Simulation summary

Pt6GeAl in P4/mmm (at 1.5 gigapascals) was studied in GGA-PBE, where its density of states within about 0.2 eV of the Fermi energy equals 0.472 states/eV per atom. TiMoAl2 in Pmmm (at 3 GPa) was studied in GGA-PBEsol, where its density of states within about 0.2 eV of the Fermi energy equals 0.557 states/eV per atom. MoSi2-type Hf2Cu in I4/mmm (+1.2% strain applied along the [001] axis) was studied in RPBE, where its density of states within about 0.2 eV of the Fermi energy equals 0.488 states/eV per atom and its mean Fermi velocity ⟨vF⟩ equals 4.074 10⁵ m/s. TaVCrC in P-3m1 (at 3 gigapascals) was studied in GGA-PBE, where its density of states within about 0.2 eV of the Fermi energy equals 0.682 states/eV per atom. Ba2FeMoSe6 in I4/m was studied in LDA (remark: doubtful: the average over energy may be far from the value at the Fermi level itself, and can even change the other way), where its density of states within about 0.2 eV of the Fermi energy equals 0.573 states/eV per atom. RuNi in R-3m (+3% biaxial strain in the (0001) plane) was studied in LAK, where its density of states within about 0.2 eV of the Fermi energy equals 1.234 states/eV per atom, its mean Fermi velocity ⟨vF⟩ equals 4.086 10⁵ m/s, its E(ε) − E(0) equals 33.94 meV per atom and its avg. in-plane stress (+ = tension) equals 12.85 GPa. Within r²SCAN+rVV10, CuSnO2 in P4mm (remark: doubtful: it relaxed to a cell whose proportions differ from the given one's by over 8%) is found to have a density of states within about 0.2 eV of the Fermi energy of 0.273 states/eV per atom and a mean Fermi velocity ⟨vF⟩ of 4.621 10⁵ m/s. Within LDA, RuNb2N3 in I4/mmm is found to have a density of states within about 0.2 eV of the Fermi energy of 0.508 states/eV per atom. Within GGA-PBE, YScFe2O6 in P-3m1 (remark: doubtful) is found to have a density of states within about 0.2 eV of the Fermi energy of 0.578 states/eV per atom and a highest spin moment of any atom of 3.568 μB. PbSiGe2 in R3m (biaxial ε∥ = -1%, (11-20) plane) was studied in GGA-PBEsol, where its density of states within about 0.2 eV of the Fermi energy equals 0.137 states/eV per atom. ZnSe (zinc selenide) in Fm-3m was studied in GGA-PBEsol, where its density of states within about 0.2 eV of the Fermi energy equals 0.336 states/eV per atom, its mean Fermi velocity ⟨vF⟩ equals 5.185 10⁵ m/s, its VRH shear modulus G equals 39.32 GPa, its modulus of elasticity (Hill average) equals 101.9 GPa, its C11 equals 140.4 GPa and its C12 equals 54.46 GPa. When ZnSe (F-43m) is measured, the shear modulus is 29 GPa (polycrystal, 298 K) and the Young's modulus is 71 GPa (298 K, Irtran 4). Within r²SCAN, Co3PbC in Pm-3m is found to have a density of states within about 0.2 eV of the Fermi energy of 0.471 states/eV per atom, a spin polarization near the Fermi level of 4.45 % and a highest spin moment of any atom of 1.096 μB. MoCu in P4/nmm was studied in r²SCAN, where its density of states within about 0.2 eV of the Fermi energy equals 0.563 states/eV per atom and its mean Fermi velocity ⟨vF⟩ equals 4.505 10⁵ m/s. PtSTe in P-6m2 (cell parameters taken from WSTe) was studied in r²SCAN, where its density of states within about 0.2 eV of the Fermi energy equals 0.583 states/eV per atom. Within GGA-PBEsol, MgPdO2 in R-3m (cell parameters taken from MgNiO2) is found to have a density of states within about 0.2 eV of the Fermi energy of 1.093 states/eV per atom and a mean Fermi velocity ⟨vF⟩ of 1.791 10⁵ m/s. Within rSCAN, hcp Re in P63/mmc (at 5 GPa) is found to have a density of states within about 0.2 eV of the Fermi energy of 0.798 states/eV per atom and a mean Fermi velocity ⟨vF⟩ of 5.787 10⁵ m/s. SiWO4 in Cmmm was studied in GGA-PBE, where its density of states within about 0.2 eV of the Fermi energy equals 0.251 states/eV per atom. Within r²SCAN, Sr2IrO4 (distrontium iridium tetroxide) in I4/mmm (at 1.5 gigapascals) is found to have a density of states within about 0.2 eV of the Fermi energy of 0.501 states/eV per atom. Ga3N2As in Imm2 was studied in SCAN, where its density of states within about 0.2 eV of the Fermi energy equals 0.033 states/eV per atom. Within GGA-PBE, Sr2MnFeO6 in Fm-3m (at 7.5 gigapascals) is found to have a density of states within about 0.2 eV of the Fermi energy of 0.261 states/eV per atom and a highest spin moment of any atom of 2.768 μB. Within GGA-PBE, LaNi2P2 in I4/mmm is found to have a density of states within about 0.2 eV of the Fermi energy of 0.388 states/eV per atom, a Drude plasma energy ħω_p averaged over directions of 3.928 eV, a free-carrier plasma energy in the ab plane of 3.731 eV, a c-axis unscreened plasma energy of 4.296 eV, a direction-averaged resistivity scaling figure of merit (ρ0λ) of 15.55 10⁻¹⁶ Ω m² and a (ρλ)_ab of 17.39 10⁻¹⁶ Ω m². ScN (scandium nitride) in Fm-3m (cell parameters taken from TiN) was studied in LDA, where its density of states within about 0.2 eV of the Fermi energy equals 0.046 states/eV per atom. Within RPBE, Al3In in I4/mmm (biaxial ε∥ = +1%, (001) plane) is found to have a density of states within about 0.2 eV of the Fermi energy of 0.452 states/eV per atom and a mean Fermi velocity ⟨vF⟩ of 13.44 10⁵ m/s. RuCoNi in I4mm (on the lattice of FeCoNi) was studied in r²SCAN, where its density of states within about 0.2 eV of the Fermi energy equals 1.048 states/eV per atom, its mean Fermi velocity ⟨vF⟩ equals 3.754 10⁵ m/s and its spin polarization near the Fermi level equals -17.32 %. Within PW91, PbSrHfNbO6 in F-43m (biaxial ε∥ = -1%, (001) plane) is found to have a density of states within about 0.2 eV of the Fermi energy of 0.323 states/eV per atom. Within GGA-PBE, Ta2N in P-31m (+2.4% uniaxial strain along [0001], other dimensions held) is found to have a density of states within about 0.2 eV of the Fermi energy of 0.371 states/eV per atom and a uniaxial normal stress (compression negative) of 10.27 GPa. VReSe4 in P-6m2 was studied in revPBE, where its density of states within about 0.2 eV of the Fermi energy equals 0.853 states/eV per atom, its spin polarization near the Fermi level equals -15.45 % and its highest spin moment of any atom equals 0.341 μB. Within GGA-PBE, Sc3V3Tl2C2 in P-4m2 (+1% biaxial strain in the (110) plane) is found to have a density of states within about 0.2 eV of the Fermi energy of 0.562 states/eV per atom, a spin polarization near the Fermi level of -0.79 %, a highest spin moment of any atom of 1.094 μB, an E(ε) − E(0) of 2.313 meV per atom and an avg. in-plane stress (+ = tension) of 2.396 GPa. PdAu3 in I4/mmm was studied in vdW-DF-cx, where its density of states within about 0.2 eV of the Fermi energy equals 0.330 states/eV per atom and its mean Fermi velocity ⟨vF⟩ equals 9.058 10⁵ m/s. AgSb2Au in Cmmm was studied in GGA-PBE, where its density of states within about 0.2 eV of the Fermi energy equals 0.399 states/eV per atom and its mean Fermi velocity ⟨vF⟩ equals 11.71 10⁵ m/s. PdAuAg2 in Pmm2 (biaxial ε∥ = -1%, (001) plane) was studied in GGA-PBEsol (remark: doubtful: the k-mesh, or the interpolation on it, may be too coarse), where its density of states within about 0.2 eV of the Fermi energy equals 0.307 states/eV per atom and its mean Fermi velocity ⟨vF⟩ equals 9.195 10⁵ m/s. BaZrPt4 in F-43m was studied in revTPSS (remark: doubtful), where its density of states within about 0.2 eV of the Fermi energy equals 0.424 states/eV per atom.